Cr2C (dichromium carbide) (R-3m, #166), phosphorus replacing carbon (PC), 14.3% P doping / HSE06 / D(E) averaged from about 0.4 eV below to about 0.4 eV above EF: 0.531 states/eV per atom
Ag7Cu2 (R-3), Ni substituting for Cu, 1 in 8 / HSE06 / D(E) averaged from about 0.4 eV below to about 0.4 eV above EF: 0.223 states/eV per atom
chromium tungsten nitride (CrWN2) (Cm, #8) / vdW-DF-cx / D(E) averaged from about 0.4 eV below to about 0.4 eV above EF: 0.464 states/eV per atom / maximum local spin moment: 2.259 μB
CuGaAl (P4/nmm) / LDA / D(E) averaged from about 0.4 eV below to about 0.4 eV above EF: 0.281 states/eV per atom
CuBa2O2F2 (I4/mmm, #139) / r2SCAN / D(E) averaged from about 0.4 eV below to about 0.4 eV above EF: 0.113 states/eV per atom
Heusler Fe2MnSi, ruthenium replacing iron (RuFe), substituted fraction x = 1/16 / MS-PBEl (remark: doubtful) / D(E) averaged from about 0.4 eV below to about 0.4 eV above EF: 0.601 states/eV per atom / spin polarization near EF: 92.37 % / net spin magnetic moment per cell: 24 μB / maximum local spin moment: 2.537 μB
Co6BGe2 (P-62m, #189), silicon replacing germanium (SiGe), substituted fraction x = 1/6 / HSE06 (remark: doubtful: the cells may be in different spin or electronic states, so their differences needn't come from the stated change) / D(E) averaged from about 0.4 eV below to about 0.4 eV above EF: 0.187 states/eV per atom / spin polarization near EF: -29.24 % / net spin magnetic moment per cell: 24.16 μB / maximum local spin moment: 1.640 μB
Sc2Ag3Ga2 (C2/m) / HSE06 / D(E) averaged from about 0.4 eV below to about 0.4 eV above EF: 0.439 states/eV per atom
intermetallic TaPd5Al (P4/mmm, #123), niobium replacing tantalum (NbTa), substituted fraction x = 1/4 / mBEEF / D(E) averaged from about 0.4 eV below to about 0.4 eV above EF: 0.435 states/eV per atom
Hf3Ti4C3N4 (I4mm, #107) / r2SCAN+SOC / D(E) averaged from about 0.4 eV below to about 0.4 eV above EF: 0.314 states/eV per atom
aluminum hafnium niobium carbide (Al4Hf2NbC6) (R-3m, #166), indium replacing aluminum (InAl) (4-fold site), substituted fraction x = 1/16 / r2SCAN / D(E) averaged from about 0.4 eV below to about 0.4 eV above EF: 0.174 states/eV per atom
intermetallic Zr3RuRh2 (P4/mmm, #123), manganese replacing ruthenium (MnRu), substituted fraction x = 1/4 / LDA / D(E) averaged from about 0.4 eV below to about 0.4 eV above EF: 0.793 states/eV per atom
TiNbMo (P3m1), W substituting for Mo, 1 in 9 / r2SCAN / D(E) averaged from about 0.4 eV below to about 0.4 eV above EF: 1.079 states/eV per atom
zirconium zinc nitride (Zr2ZnN) (R-3m, #166) / HSE12s / D(E) averaged from about 0.4 eV below to about 0.4 eV above EF: 0.369 states/eV per atom
Nb5B2As (Fmmm), neutral B-on-As antisite, 32-atom cell / HSE06 / D(E) averaged from about 0.4 eV below to about 0.4 eV above EF: 0.227 states/eV per atom
ordered ZrW0.5Mo0.5S4 (Pm, #6), hafnium replacing zirconium (HfZr) (site 2 of 2), substituted fraction x = 1/8 / HSE06+D3(BJ) / D(E) averaged from about 0.4 eV below to about 0.4 eV above EF: 0.349 states/eV per atom
Sr2Pd4Zn5 (Fmmm), neutral Zn vacancy (site 2 of 3), 33-atom cell / PBEsol / D(E) averaged from about 0.4 eV below to about 0.4 eV above EF: 0.327 states/eV per atom
yttrium palladium silicide (YPd5Si) (P4/mmm, #123) / rMS-RPBEl / D(E) averaged from about 0.4 eV below to about 0.4 eV above EF: 0.178 states/eV per atom
intermetallic Pd3Al (I4/mcm, #140) / optB88-vdW / D(E) averaged from about 0.4 eV below to about 0.4 eV above EF: 0.566 states/eV per atom
yttrium tin nitride (Y2SnN) (P63/mmc, #194), oxygen replacing nitrogen (ON), substituted fraction x = 1/8 / PBEsol / D(E) averaged from about 0.4 eV below to about 0.4 eV above EF: 0.350 states/eV per atom
Hf3Ti4CN6 (R3m), Sn substituting for Ti (site 3 of 4), 25% Sn / r2SCAN / D(E) averaged from about 0.4 eV below to about 0.4 eV above EF: 0.287 states/eV per atom
intermetallic TiCoNiZn (F-43m, #216) / MVS / D(E) averaged from about 0.4 eV below to about 0.4 eV above EF: 0.732 states/eV per atom
Ir5GaAl4 (P4/mmm), neutral Ir-on-Al antisite (site 2 of 2), 40-atom cell / LDA / D(E) averaged from about 0.4 eV below to about 0.4 eV above EF: 0.440 states/eV per atom
strontium platinum silicide (Sr2Pt4Si3) (C2, #5), neutral platinum antisite on the silicon site (PtSi) (4-fold site), cell size N_atoms = 36 / AM05 (remark: doubtful: the cells may differ in a second way, such as a distortion that only some of them made, so their differences needn't come from the stated change) / D(E) averaged from about 0.4 eV below to about 0.4 eV above EF: 0.454 states/eV per atom
palladium tin fluoride (PdSnF6) (R-3, #148), vanadium replacing tin, substituted fraction x = 1/4 / PBEsol / D(E) averaged from about 0.4 eV below to about 0.4 eV above EF: 0.142 states/eV per atom / spin polarization near EF: -67.68 % / maximum local spin moment: 1.410 μB
Hf5C4N (C2/m), neutral N-on-C antisite (site 2 of 2), 30-atom cell / r2SCAN+D3(BJ)-ATM / D(E) averaged from about 0.4 eV below to about 0.4 eV above EF: 0.165 states/eV per atom
vanadium molybdenum boride (V3Mo3B4) (C2, #5), titanium replacing vanadium (Ti_V) (6-fold site), substituted fraction x = 1/9 / HSE06 / D(E) averaged from about 0.4 eV below to about 0.4 eV above EF: 0.312 states/eV per atom
intermetallic Hf4FeGa (P4/mcc, #124) / HSE06 / D(E) averaged from about 0.4 eV below to about 0.4 eV above EF: 0.633 states/eV per atom
ordered SrPd2Ga1.5Al0.5 (P-4m2, #115), neutral palladium antisite on the gallium site (PdGa) (4-fold site), cell size N_atoms = 40 / rev-vdW-DF2 / D(E) averaged from about 0.4 eV below to about 0.4 eV above EF: 0.518 states/eV per atom
intermetallic Au5Cu3 (Cmmm, #65), cadmium replacing gold (CdAu) (site 1 of 3), substituted fraction x = 1/20 / HSEsol / D(E) averaged from about 0.4 eV below to about 0.4 eV above EF: 0.216 states/eV per atom
intermetallic Sc3Pd2 (R-3, #148) / HSE12s / D(E) averaged from about 0.4 eV below to about 0.4 eV above EF: 0.825 states/eV per atom
ordered Sc2Ga2.5Al0.5 (P4/m, #83), neutral vacancy on the gallium sublattice (VGa) (4-fold site), cell size N_atoms = 30 / PBEsol / D(E) averaged from about 0.4 eV below to about 0.4 eV above EF: 0.526 states/eV per atom